Computed values

Al5P3As2 (Imm2) (at 1 GPa) was studied in r2SCAN+D3(BJ), where its calculated minimum direct band gap equals 1.807 eV.
RbZnSb (No. 187) (same cell size and shape as RbZnAs) was studied in HSE06, where its calculated minimum direct band gap equals 1.328 eV.
Al6As5Sb (C222) (at 1 GPa) was studied in LDA, where its calculated minimum direct band gap equals 1.085 eV.
SiSSe (No. 12) was studied in DD-RSH-CAM, where its calculated minimum direct band gap equals 4.266 eV.